{"formula": "Ta2O5 (tantalum pentoxide)", "sg": "Cmmm", "case": "P2/m starting geometry", "xc": "MACE-MPA-0 (machine-learned potential)", "energy relative to the Cmmm structure [meV/atom]": 0.00}